Calculated properties

PBEsol + Landauer transport run on Al at the Σ13 (510)[001] symmetric tilt grain boundary in bcc Mo, substituting for Mo, 3.95 solute atoms per nm² (remark: the same calculation in r2SCAN missed its lab check on pure metals' clean boundaries; the solute changed the boundary's structure; may not be converged) finished: Δγ_GB (specific resistance change from the clean GB) = 0.377 fΩ m², area-normalized resistance = 0.936 fΩ m², average reflection probability R = 54.3 %, ballistic Landauer conductance per unit area = 0.5804 ×10¹⁵ S/m²
HSE06 on r2SCAN+rVV10 geometries run on ZnO in the flat-layer P6_3/mmc-type hexagonal structure (planarity imposed), with Na on 16.7% and Al on 16.7% of cation sites, fully relaxed, single Zn₃₂Na₈Al₈O₄₈ SQS (remark: not checked against measurements) finished: energy relative to the wurtzite-type (B4) structure = 89.9 meV per formula unit
CCSD(T)//ωB97X-D3(BJ) run on the gas-phase dissociative ionization e⁻ + SnMe2(NH2)2 → SnMe2(NH2) + NH2⁺ + 2 e⁻ (remark: not checked against measurements) finished: thermodynamic energy threshold E_thr at 0 K = 14.40 eV
scalar-relativistic CCSD(T) run on pair of neutral He and I atoms in vacuum, lowest-energy state found, with respect to the isolated atoms (remark: not checked against measurements) finished: interaction energy at a separation of 2.4 Å = 0.241 eV, interaction energy at a separation of 2.6 Å = 0.111 eV, interaction energy at a separation of 2.8 Å = 0.045 eV, interaction energy at a separation of 3 Å = 0.014 eV
HSE06-D3(BJ)//r2SCAN+rVV10 run on diamond(111), with one H on each top C atom, reaction C-H* + SiMe3(NMe2) → C-SiMe3* + HNMe2 (ligand exchange on a hydrogen-ended surface), surface cell area 0.88 nm² (remark: not checked against measurements) finished: E_ads before reaction (negative = bound) = -0.53 eV, reaction energy after desorption of the gaseous product, relative to the separated reactants = 1.33 eV, energy of the adsorbed products relative to the separated reactants, before desorption = 0.95 eV, energy required to desorb the gaseous product = 0.38 eV
r2SCAN run on cubic Au [Fm3̄m], Ru_Au at the ISF on the (111) plane finished: Bader charge on Ru at the site closest to the fault plane = 0.46 e, distance between ruthenium and its closest atom, for Ru on the site nearest the fault plane = 2.88 Å, Bader charge of Ru far from the fault = 0.46 e, Ru nearest-neighbour distance far from the fault plane = 2.88 Å, defect relaxation volume away from the fault, in the bulk-like region = -2.6 Å3
RPBE//rev-vdW-DF2 run on CH adsorbed on Al/Sc-terminated Al3Sc(111) precovered with 13.8 N per nm², 1.16 nm² cell (remark: the same calculation in rev-vdW-DF2 missed its lab check on clean surfaces; the surface itself rearranges; the layer rearranges into a higher form than its reference, and a lower one may exist; an adsorbed state may be short-lived; the layer has a lower arrangement that the search missed; the layer is metastable) finished: energy of formation from CH₄(g) and H₂(g) = 1.27 eV, change in adsorption energy relative to the clean surface (positive = weaker binding) = -0.46 eV
r2SCAN run on amorphous indium gallium zinc oxide with an atomic ratio of In:Ga:Zn = 1:3:2, In atom (neighbours O at 2.10, 2.10, 2.23, 2.24, 2.40 and 2.44 Å; nearest metal Ga at 3.07 Å; 3.75 Å from the defect) at an O vacancy (charge +1; the missing O was bonded to 1 In and 3 Ga; nearest metals Ga at 1.6 Å, Ga at 1.8 Å, Ga at 2.3 Å, In at 2.4 Å and Ga at 3.2 Å) (remark: not checked against measurements; a learned potential made the glass; this method's Ga and In couplings were 30 to 70% too small in two measured radicals; the isotropic part lacks core polarization; this form is never the stable one in HSE06) finished: A_iso(¹¹⁵In) = 59.2 MHz, ¹¹⁵In hyperfine coupling tensor principal component (smallest in magnitude) = 58.4 MHz, ¹¹⁵In HFCC (intermediate-magnitude principal component) = 58.5 MHz, principal ¹¹⁵In hyperfine coupling constant of greatest magnitude = 60.8 MHz
r2SCAN+rVV10 run on polar orthorhombic Hf₀.₅Zr₀.₅O₂ (space group 29) with cation-site Y at 6.25% and compensating O vacancies on 1.56% of the O sublattice, fully relaxed, single Hf₁₅Zr₁₅Y₂O₆₃ SQS finished: lattice constant a = 5.262 Å, cell parameter b = 5.055 Å, lattice constant c = 5.091 Å
HSE06 on r2SCAN geometries run on amorphous InGaZnO4 (cooled at 270 K/ps), O atom (bonded to 1 In and 2 Zn; to 1 In and 3 Zn without the defect; 3.53 Å from the defect) at interstitial H (charge +1; as a hydroxyl; nearest metals Zn at 2.6 Å, Ga at 2.7 Å, In at 2.7 Å, Zn at 2.7 Å and Zn at 2.8 Å) (remark: such values missed their lab check; a learned potential made the glass) finished: ¹⁷O NMR quadrupolar coupling parameter C_Q = 4.45 MHz
r2SCAN run on orthorhombic ZrCuSn [Pnma], r²SCAN geometry, b < a < c setting finished: specific Sharvin conductance, (111) plane = 0.342 ×10¹⁵ S/m²
r2SCAN run on triclinic HfZrO₄ [P1̄], sodium interstitial (Naᵢ), alloy with ordered site occupancies (remark: a lower state may be missing) finished: unpaired-electron count n_unp at a net charge of +1 = 0.0, unpaired-electron count n_unp at a net charge of 0 = 1
HSE06 run on Mo vacancy next to an tellurium vacancy in free-standing monolayer 2H-MoTe₂ (remark: a charge is only barely stable) finished: most positive thermodynamically stable charge = 1 e, minimum stable defect charge q_min = -2 e
r2SCAN run on wurtzite GaN with 50% Sc on the cation sublattice, (0001) growth plane, -3% biaxial strain, one quasi-random Ga₂₄Sc₂₄N₄₈ simulation cell, free of domain walls (remark: not checked against measurements) finished: elastic stiffness coefficient c11 (Voigt notation) = 281 GPa, elastic stiffness coefficient c12 (Voigt notation) = 157 GPa, elastic stiffness coefficient c13 (Voigt notation) = 134 GPa, elastic stiffness coefficient c33 (Voigt notation) = 239 GPa, elastic stiffness coefficient c44 (Voigt notation) = 61 GPa
r2SCAN run on Co substituting for Al at the (101)[010] symmetric tilt grain boundary in θ-CuAl2, one solute atom per 0.92 nm² (remark: not checked against measurements; a lower structure of the clean boundary exists) finished: E_seg at the most stable segregation site, relative to a substitutional site in bulk CuAl₂ (negative if bound) = -0.75 eV
r2SCAN-D4//ωB97X-D3(BJ) run on gas-phase dissociative electron attachment e⁻ + GeCl3(NHMe) → GeCl2(NHMe) + Cl⁻ (remark: not checked against measurements) finished: thermodynamic energy threshold E_thr at 0 K = 0.12 eV
rev-vdW-DF2//r2SCAN+rVV10 run on amorphous Al₂O₃ with 7.2 OH/nm², reaction O-[C3H9Si]* + MoO2Br2 → O-MoO2Br* + [C3H9Si]Br at a full inhibitor layer of (dimethylamino)trimethylsilane (bound by SiMe3(NMe2) + H* → SiC3H9* + C2H7N; 2.7 per nm²), less one molecule per cell,, 1.11 nm² surface unit cell (remark: not checked against measurements; one patch of a glass that a learned potential made; the slab has a lower form) finished: apparent activation energy relative to the separated reactants = 0.33 eV, activation energy from the adsorbed state = 1.55 eV, energy change of reaction from isolated reactants to adsorbed products = -0.71 eV, overall energy change of reaction from isolated reactants to isolated products = -0.25 eV
r2SCAN run on amorphous indium gallium zinc oxide with an atomic ratio of In:Ga:Zn = 2:1:2, O atom (neighbours In at 2.08 Å (which has 5 O), In at 2.11 Å (5 O), In at 2.11 Å (6 O)), pristine, quenched model 2 (remark: not checked against measurements; a learned potential made the glass) finished: initial-state O 1s core-level binding energy shift relative to the O average in the defect-free film = -0.56 eV
r2SCAN run on amorphous indium zinc oxide with an atomic In:Zn ratio of 5:1, O atom (bonded to 3 In and 1 Zn; 3.09 Å from the defect) at an O vacancy holding two H (charge +2; as one H on metal and a hydroxyl; the missing O was bonded to 4 In and 1 Zn; nearest metals Zn at 2.0 Å, In at 2.3 Å, In at 2.6 Å, In at 2.7 Å and In at 2.8 Å) (remark: such values missed their lab check; a learned potential made the glass) finished: ¹⁷O NMR quadrupolar coupling parameter C_Q = 2.81 MHz, electric field gradient asymmetry parameter = 0.87
r2SCAN run on amorphous indium gallium zinc oxide with an atomic ratio of In:Ga:Zn = 10:1:1, In atom (bonded to 7 O; to 6 O without the defect; 3.61 Å from the defect) at interstitial H (charge +1; as a hydroxyl; nearest metals In at 2.6 Å, In at 2.7 Å, In at 2.8 Å, Ga at 3.0 Å and In at 3.2 Å) (remark: not checked against measurements; a learned potential made the glass; without the cell's charged background, about 0.2 eV higher per unit of positive charge; with the core hole its sign may differ) finished: initial-state In 1s core-level binding energy shift relative to the In average in the defect-free film = -0.07 eV, defect-induced initial-state shift in the In 1s binding energy of the same atom = 0.11 eV
LC-ωPBE-D3(BJ)/SMD//B3LYP-D4 run on Si–O bond cleavage in Si(OSiH₃)(OH)₂-OSiH₃ (SiO₂ cluster model) by HF with H₃PO₄ in aqueous solution, 3 extra explicit H2O, [preassociated etchant] = 1 M, associative mechanism (remark: this method missed its lab check) finished: ΔG(separated reactants → reactant complex) at 25 °C = 27.2 kJ/mol, Gibbs free energy of the first transition state (Si-F bond formation and H transfer) relative to the separated reactants at 25 °C = 63.0 kJ/mol, ΔG of the first intermediate (adduct) vs. separated reactants at 25 °C = 47.4 kJ/mol, ΔG of the second intermediate vs. separated reactants (adduct, 25 °C) = 42.6 kJ/mol, free energy at 25 °C of the third activated complex (cleavage of the Si-O bond) with the separated reactants taken as zero = 50.7 kJ/mol, Gibbs free energy change from the separated reactants to the product complex at 25 °C = 29.6 kJ/mol
scalar-relativistic LDA run on pair of neutral C and Ru atoms in vacuum, lowest-energy state found, with respect to the isolated atoms (remark: not checked against measurements) finished: interaction energy at a separation of 1 Å = 22.63 eV, interaction energy at a separation of 1.1 Å = 8.199 eV, interaction energy at a separation of 1.2 Å = -0.043 eV, interaction energy at a separation of 1.3 Å = -4.686 eV, interaction energy at a separation of 1.4 Å = -7.145 eV
a collision-limit estimate on CCSD(T)//PBE0-D3(BJ) run on gas-phase reaction ZnH(NEtMe) → Zn(NEtMe) + H (remark: not checked against measurements) finished: upper bound on log10(k∞/s⁻¹) at 200 °C = -21.9, upper bound on log10(k∞/s⁻¹) at 300 °C = -15.1, upper bound on log10(k∞/s⁻¹) at 400 °C = -10.3
HSE06 ΔSCF on r2SCAN geometries run on beta-Si₃N₄, iridium interstitial (Irᵢ), charge -1, atom: Ir with 4 N at 2.15 to 2.78 Å and 4 Si at 2.29 to 2.72 Å, part of the defect (remark: such values missed their lab check, which had only other elements; the frozen core may make Ir's shifts too large) finished: Ir 4f core-level shift with respect to the iridium interstitial in the -3 charge state = 1.05 eV
HSEsol run on alpha-quartz SiO2 [P3221], Fe on Si's site, in its lowest form at each charge (remark: not checked against measurements) finished: relaxation volume of the defect with charge 0 = 6.6 Å3
PBEsol ΔSCF on HSE06 geometries run on a-SiO₂/a-InGaZnO₄ stack, mean line of the regular In atoms inside the amorphous InGaZnO4 in a stack (remark: one small model of the interface) finished: In 3d binding energy relative to gas-phase InCl₃ (solid referenced to the valence band maximum of amorphous InGaZnO₄, gas to the vacuum level) = -10.17 eV
harmonic transition-state theory on r2SCAN+rVV10//rev-vdW-DF2 run on reaction Al(acac)(CH3)* → Al(acac)* + CH3* on Rh(211), acac: acetylacetonate (remark: the same calculation in rev-vdW-DF2 missed its lab check on barriers; the slab's lower magnetic state isn't used) finished: log₁₀ of the forward rate constant k_f (s⁻¹) at 200 °C = 12.6, log₁₀ of the forward rate constant k_f (s⁻¹) at 300 °C = 12.7, log₁₀ of the forward rate constant k_f (s⁻¹) at 400 °C = 12.8, common logarithm of the rate constant of the back reaction in s⁻¹ per site, at 300 °C and unit coverages = 8.7
r2SCAN run on an O vacancy holding one H in amorphous In-Si oxide (In:Si = 5:1), charge +1, with H bonded to In at 1.81 Å, In at 2.16 Å, and 2.82 Å from the nearest O (remark: a learned potential made the glass; this method's wavenumbers just missed their lab check) finished: top harmonic frequency among the H vibrations = 1452 cm-1, net Bader charge of H = -0.43 e
PBE0-D3(BJ) run on gaseous SiFCl3 finished: r(Si-F) between the central atom and the ligand = 1.575 Å, r(Si-Cl) between the central atom and the ligand = 2.014 Å, partial charge on the central Si from IAO population analysis = 1.40 e, q(Si) of the central atom from Bader analysis = 3.07 e
ωB97M-V//ωB97X-D3(BJ) run on the gas-phase ion-pair formation e⁻ + SiH3(iPr) → SiH3⁻ + iPr⁺ + e⁻ (remark: not checked against measurements) finished: thermodynamic energy threshold E_thr at 0 K = 9.25 eV
a collision-limit estimate on r2SCAN-D4//PBE0-D3(BJ) run on gas-phase reaction Ru(CO)4(PH3) → Ru(CO)3(PH3) + CO (remark: not checked against measurements) finished: upper bound on log10(k∞/s⁻¹) at 200 °C = 1.5, upper bound on log10(k∞/s⁻¹) at 300 °C = 4.3, upper bound on log10(k∞/s⁻¹) at 400 °C = 6.3
LAK with a full core hole on r2SCAN geometries run on amorphous indium gallium zinc oxide with an atomic ratio of In:Ga:Zn = 1:1:4, O atom (neighbours Zn at 1.95 Å (which has 4 O), Zn at 1.97 Å (3 O), Zn at 2.00 Å (4 O), In at 2.30 Å (5 O); 1.88 Å from the defect) at an O vacancy (charge +2; the missing O was bonded to 1 In and 3 Zn; nearest metals In at 2.0 Å, Zn at 2.4 Å, Zn at 2.4 Å, Zn at 2.5 Å and Zn at 3.1 Å), 1 eV smearing, energy calibration from the experimental ZnO peak position (remark: not checked against measurements; a learned potential made the glass) finished: oxygen K-edge photoabsorption cross section at peak 1 of 4 = 1.09 Mb, O K-edge XAS peak cross-section (peak 2 of 4) = 0.74 Mb, O K-edge XANES intensity at the top of peak 3 of 4 (as a cross section) = 0.52 Mb, photoabsorption cross-section σ at O K-edge peak 4 of 4 = 0.50 Mb